With DFT (r2SCAN), we obtain for Zr₂SbN₂ (space group #164) (rich: N) an E_surf for the lowest-energy termination of the most easily formed face in the N-rich limit of 0.49 J/m^2 and a work function Φ for the most stable facet and termination at the N-rich limit of 5.10 eV.
Calculations on Re2RuN (space group P-6m2) (rich: N) with DFT (r2SCAN) yield an E_surf for the lowest-energy termination of the most easily formed face in the N-rich limit of 1.08 J/m^2 and a work function Φ for the most stable facet and termination at the N-rich limit of 6.90 eV.
With DFT (r2SCAN), we obtain for Au₂Ti₇N₆ (space group #164) (rich: N) an E_surf for the lowest-energy termination of the most easily formed face in the N-rich limit of 0.82 J/m^2 and a work function Φ for the most stable facet and termination at the N-rich limit of 4.88 eV.